Computed values

Q: What does PET-MAD-S 1.6 (machine-learned potential) give for Mo5W4 in P-3m1?
A: The mean atomic volume is 15.9 Å^3/atom.

Task: estimate the GW (G0W0 from HSE06) result for CdZn3S2Se2 in R3m.
Answer: calculated band gap 2.20 eV

Q: What does DFT-PBEsol give for HgPbSn2S3Se in Pm?
A: The mean atomic volume is 24.5 Å^3/atom.

Q: What does MACE-MPA-0 (machine-learned potential) give for Ca4MgZnP2As2 in Cm?
A: The transverse sound velocity vt of the polycrystalline aggregate is 3.020 km/s and the θD from elastic constants is 347.0 K.

Q: What does DFT-PBEsol give for Ga3Al2P4Sb in R3m?
A: The B0 is 75 GPa.

Task: estimate the DFT (LDA) result for MnRuAuAl in F-43m.
Answer: magnetic moment per atom 1.01 Bohr magnetons per atom

Task: estimate the DFT-PBEsol result for V2AgPd5 in I4/mmm (remark: not the ground state; without LO-TO splitting).
Answer: highest Γ-point phonon frequency 249 cm⁻¹

Q: What does HSE12s give for Co2AlGe in P4/mmm (remark: doubtful)?
A: The minimum optical phonon frequency ω_min at the Γ point (imaginary modes negative) is 168.5 cm⁻¹.